Calculated properties

- MoCrGe4 [F222, no. 22], double counting: fixed, bands: pbesol, kelvin: 600: PBEsol+DMFT at 600 K with a fixed double counting, paramagnetic paramagnetic DMFT band gap 0.0 eV, DMFT mass enhancement 1/Z 1.32, Sommerfeld coefficient γ per formula unit from DMFT 4.7 mJ/(mol K²), largest long-lived local moment along one axis in paramagnetic DMFT 0.38 Bohr magnetons, maximum DMFT instantaneous local moment √⟨m_z²⟩ 2.09 Bohr magnetons
- SrMn2GaAsO3 [I4mm, no. 107]: r2SCAN meta-GGA energy of the lowest non-altermagnetic order relative to the lowest altermagnetic order -4.6 meV per magnetic atom
- Cs3CoFe3O8 [P3m1, no. 156]: HSE06 hybrid DFT net magnetization 0.00 μB/atom
- ordered B2SeS2 [R-3, no. 148]: r²SCAN+rVV10 formation energy per atom -0.15 eV per atom
- (010) ZrF4 surface [Cmcm, no. 63]: r²SCAN+rVV10 surface energy per unit area 0.18 J/m^2
- Hf4Zr3N [P6_322, no. 182]: r2SCAN meta-GGA crystal density 10.20 g/cc, formation energy with respect to competing phases 22 meV atom⁻¹, crystal binding energy relative to isolated atoms 6.43 eV per atom, total DOS at the Fermi energy 0.73 per eV per atom
- Pt3P4 [P2_1/c, no. 14]: r²SCAN+rVV10 V/N 15.5 Å³ per atom
- Cu4ZnS3 [C2, no. 5]: r2SCAN meta-GGA crystal density 5.40 g/cc, formation energy with respect to competing phases 61 meV atom⁻¹, crystal binding energy relative to isolated atoms 3.59 eV per atom